Task: estimate the r2SCAN result for Si: silicon with 2 Pt and 2 H added, structure fcfb01.
Answer: E − E_start -1.56 eV